When In2 Se5 (space group No. 12) is calculated with r²SCAN+rVV10, the Pugh's ductility index (B/G) is 1.73, the longitudinal sound velocity is 2.71 km/s, the speed of sound (transverse waves) is 1.55 km/s, the mean sound velocity vm is 1.72 km/s, the Debye temperature is 171 K and the minimum phonon thermal conductivity is 0.36 W/m·K.